{"compound": "Si_Ru in an amorphous Al2O3 stack between Ru(0001) electrodes", "system": "at interface 1 in the electrode's terminating plane, bound to 1 O + 9 Ru, defect density 10.5×10¹³ per cm²", "method": "HSE06", "remark": "one site in one model; run without spin", "Bader charge of the Si atom [e]": 1.16}
{"compound": "MgZnSe2", "space_group": "P-4m2", "system": "Si on Zn's site, an ordered alloy", "method": "r2SCAN+rVV10", "Bader charge of the Si atom (defect charge +2) [e]": 2.22, "Bader charge of the Si atom (defect charge 0) [e]": 0.84}